Simulation summary

Task: estimate the r2SCAN+rVV10 result for glassy Sb-Se-Te-Ga (18 at.% Se, 16 at.% Te and 11 at.% Ga, balance Sb) (remark: a learned potential made the glass).
Answer: harmonic heat capacity (100 K) 0.180 J/(g K), harmonic heat capacity (150 K) 0.204 J/(g K), harmonic heat capacity (200 K) 0.214 J/(g K), harmonic heat capacity (250 K) 0.219 J/(g K), harmonic heat capacity (300 K) 0.221 J/(g K) and harmonic heat capacity (400 K) 0.224 J/(g K)

Task: estimate the r²SCAN result for sulfur on the oxygen site (SO) in glassy Zr2Al2O7 (site-averaged) (remark: the same calculation in HSE06 failed its lab check; a learned potential made the glass).
Answer: transition level above valence band (+2/+1) 1.72 eV, transition level above valence band (+1/0) 0.83 eV, transition level above valence band (0/-1) 3.73 eV and transition level above valence band (+2/0) 1.27 eV

Task: estimate the r2SCAN+rVV10 result for glassy Si25Ca16Al2.2O31.8N25 (remark: a learned potential made the glass).
Answer: mean Born charge (Al) 2.55 e, mean Born charge (Ca) 2.40 e, mean Born charge (N) -2.27 e, mean Born charge (O) -1.96 e and mean Born charge (Si) 3.00 e

Task: estimate the r2SCAN+rVV10 result for amorphous Si82P18 oxide (remark: a learned potential made the glass).
Answer: density 2.310 g/cm³, Young's modulus 62.289 GPa, mean coordination of the cations 4.025, mean bond length 1.609 Å and formation energy -2.811 eV/atom

Task: estimate the r²SCAN result for melt-quenched amorphous Zr-Ca-Ti-P (28 at.% Ca, 16 at.% Ti and 5 at.% P, balance Zr) (remark: a learned potential made the glass; the alloy has partly unmixed; this method failed its lab check).
Answer: total thermal conductivity at 300 K 4.07 W/(m K), electronic thermal conductivity at 300 K 3.61 W/(m K) and vibrational thermal conductivity at 300 K 0.46 W/(m K)

Q: What does r2SCAN+rVV10 give for amorphous Zn74Sn14W7In5 oxide (remark: a learned potential made the glass)?
A: The density is 6.117 g/cm³, the Young's modulus is 97.613 GPa, the mean coordination of the cations is 4.624, the mean bond length is 1.999 Å and the formation energy is -1.695 eV/atom.

Q: What does r²SCAN give for glassy Se-Te-As (31 at.% Te and 30 at.% As, balance Se) (remark: a learned potential made the glass)?
A: The static dielectric constant is 19.459.

Q: What does r2SCAN+rVV10 give for glassy Se-Ge-Si-Sb (27 at.% Ge, 22 at.% Si and 12 at.% Sb, balance Se) (remark: a learned potential made the glass; this method failed its lab check; its conductivities tend to be low)?
A: The Allen-Feldman thermal conductivity at 300 K is 0.189 W/(m K) and the thermal diffusivity at 300 K is 0.135 mm²/s.

Q: What does r2SCAN+rVV10 give for amorphous Sn51Zn49 oxide (remark: a learned potential made the glass; this method failed its lab check; its conductivities tend to be low)?
A: The Allen-Feldman thermal conductivity (600 K) is 0.922 W/(m K).

Task: estimate the r²SCAN result for glassy S-Sb-As (35 at.% Sb and 29 at.% As, balance S) (remark: a learned potential made the glass).
Answer: static dielectric constant 22.298

Q: What does r²SCAN give for melt-quenched amorphous Fe-P-Co (23 at.% P and 17 at.% Co, balance Fe) (remark: a learned potential made the glass)?
A: The harmonic heat capacity (500 K) is 0.474 J/(g K) and the harmonic heat capacity (600 K) is 0.479 J/(g K).

Q: What does r2SCAN+rVV10 give for amorphous Al70Mg30 oxide (remark: a learned potential made the glass; this method failed its lab check; its conductivities tend to be low)?
A: The Allen-Feldman thermal conductivity at 300 K is 1.52 W/(m K) and the thermal diffusivity at 300 K is 0.610 mm²/s.

Task: estimate the r2SCAN+rVV10 result for amorphous C80H20 at 2.796 g/cm³ (remark: a learned potential made the glass; the glass is under strong stress; this method failed its lab check; its conductivities tend to be low).
Answer: Allen-Feldman thermal conductivity (600 K) 3.05 W/(m K)

Q: What does r2SCAN+rVV10 give for glassy Si0.863N0.138:H (20 at.% H, density 2.355 g/cm³) (remark: a learned potential made the glass)?
A: The Young's modulus is 113.796 GPa, the mean coordination is 3.864, the mean bond length is 2.205 Å, the formation energy is 0.010 eV/atom and the pressure is 3.523 GPa.

Q: What does r²SCAN give for glassy aluminum titanium oxide (Al0.5Ti0.5O1.75) (remark: a learned potential made the glass)?
A: The static dielectric constant is 18.123.

Q: What does r²SCAN give for hydrogen on the oxygen site (HO) in glassy Al2MgO4 (site-averaged) (remark: the same calculation in HSE06 failed its lab check; a learned potential made the glass)?
A: The transition level above valence band (+1/0) is 4.04 eV, the transition level above valence band (0/-1) is 3.43 eV and the transition level above valence band (+1/-1) is 3.73 eV.

Q: What does r²SCAN give for melt-quenched amorphous Fe-Co-B (22 at.% Co and 12 at.% B, balance Fe) (remark: a learned potential made the glass; some cells are partly ordered)?
A: The harmonic heat capacity (500 K) is 0.465 J/(g K) and the harmonic heat capacity (600 K) is 0.472 J/(g K).

Task: estimate the r2SCAN+rVV10 result for glassy Ge-S-Te-Si (30 at.% S, 23 at.% Te and 17 at.% Si, balance Ge) (remark: a learned potential made the glass).
Answer: density 3.804 g/cm³, Young's modulus 23.716 GPa, mean coordination 2.947, mean bond length 2.427 Å and formation energy -0.199 eV/atom

Q: What does r2SCAN+rVV10 give for an amorphous solid of 14.7% Na2O, 16.2% K2O, 18.4% BaO, 50.7% P2O5 by moles (remark: a learned potential made the glass)?
A: The harmonic heat capacity (500 K) is 0.795 J/(g K) and the harmonic heat capacity (600 K) is 0.836 J/(g K).

Task: estimate the r2SCAN+rVV10 result for (Ta<sub>2</sub>O<sub>5</sub>)<sub>0.64</sub>(Al<sub>2</sub>O<sub>3</sub>)<sub>0.162</sub>(BaO)<sub>0.198</sub> glass (remark: a learned potential made the glass).
Answer: density 6.806 g/cm³, Young's modulus 87.959 GPa, mean coordination of the cations 5.772, mean bond length 2.088 Å and formation energy -3.111 eV/atom

Q: What does r2SCAN+rVV10 give for glassy As-Se-Si (33 at.% Se and 21 at.% Si, balance As) (remark: a learned potential made the glass)?
A: The electronic dielectric constant is 7.87 and the static dielectric constant is 9.92.

Q: What does r2SCAN+rVV10 give for glassy silicon phosphorus potassium oxide (Si0.67P0.28K0.05O2.065) (remark: a learned potential made the glass; the cells have voids; this method failed its lab check; its conductivities tend to be low)?
A: The Allen-Feldman thermal conductivity (100 K) is 0.383 W/(m K), the Allen-Feldman thermal conductivity (150 K) is 0.527 W/(m K), the Allen-Feldman thermal conductivity (200 K) is 0.630 W/(m K), the Allen-Feldman thermal conductivity (250 K) is 0.705 W/(m K), the Allen-Feldman thermal conductivity (400 K) is 0.844 W/(m K) and the Allen-Feldman thermal conductivity (500 K) is 0.895 W/(m K).

Q: What does r2SCAN+rVV10 give for glassy Ge-S-Te-Se (22 at.% S, 20 at.% Te and 17 at.% Se, balance Ge) (remark: a learned potential made the glass)?
A: The density is 4.408 g/cm³, the Young's modulus is 26.249 GPa, the mean coordination is 2.797, the mean bond length is 2.447 Å and the formation energy is -0.122 eV/atom.

Task: estimate the r2SCAN with HSE06's shift result for amorphous Si52Ca29P11B8 oxide (remark: a learned potential made the glass).
Answer: theoretical Tauc gap 6.876 eV and refractive index at 633 nm 1.563